{"compound": "Rh–hfac bond scission in Rh(hfac)* on rhodium(100), leaving Rh* and hfac*", "system": "hfac: hexafluoroacetylacetonate", "method": "harmonic transition-state theory on RPBE//rev-vdW-DF2", "remark": "a bond is so stretched that an adsorbate may be little more than its pieces", "log10 of the forward rate constant in s⁻¹ at 200 °C": 8.2, "log10 of the forward rate constant in s⁻¹ at 300 °C": 8.9, "log10 of the forward rate constant in s⁻¹ at 400 °C": 9.4}
{"compound": "Ir(CH2CHCH2)(CO)3* → Ir(CH2CHCH2)(CO)2* + CO* on CH2CHCH2/Ir(111) (CH2CHCH2 precoverage = 3.1 nm⁻²)", "system": "A = 1.61 nm²", "method": "harmonic transition-state theory on RPBE//rev-vdW-DF2", "remark": "a bond is so stretched that an adsorbate may be little more than its pieces; a ligand is bound by another atom than usual; may be too fast, as any rise to the separated fragments isn't counted; the reactant is unbound in this method, so this means little", "log10 of the forward rate constant in s⁻¹ at 200 °C": 9.8, "log10 of the forward rate constant in s⁻¹ at 300 °C": 10.4, "log10 of the forward rate constant in s⁻¹ at 400 °C": 10.7}